Calculated properties

- KBF4 (space group I-42m): r2SCAN meta-GGA ε_inf 1.73
- Ca2Nb2O7 (space group Cc): r2SCAN meta-GGA ε_inf 4.92, lowest optical phonon frequency at Γ 40 cm⁻¹, maximum zone-center phonon frequency with LO-TO splitting 887 cm⁻¹, ε_ionic 113.2, mean infrared-active phonon frequency 79 cm⁻¹
- Ba4OI6 (space group P6_3mc): r2SCAN meta-GGA ε_inf 3.84
- Sn2TeI2 (space group P-3m1): r2SCAN meta-GGA ε_inf 10.27, lowest optical phonon frequency at Γ 31 cm⁻¹, maximum zone-center phonon frequency with LO-TO splitting 141 cm⁻¹, mean infrared-active phonon frequency 31 cm⁻¹
- KH2F3 (space group Immm): r2SCAN meta-GGA ε_inf 1.65, lowest optical phonon frequency at Γ 9 cm⁻¹, maximum zone-center phonon frequency with LO-TO splitting 2775 cm⁻¹, mean infrared-active phonon frequency 9 cm⁻¹
- RaZrO3 (space group Pm-3m): r2SCAN meta-GGA ε_inf 4.56, lowest optical phonon frequency at Γ 120 cm⁻¹, maximum zone-center phonon frequency with LO-TO splitting 648 cm⁻¹, mean infrared-active phonon frequency 159 cm⁻¹
- Ra2SrI6 (space group Immm): r2SCAN meta-GGA ε_inf 3.53
- wulfenite (PbMoO4): r2SCAN meta-GGA ε_inf 5.03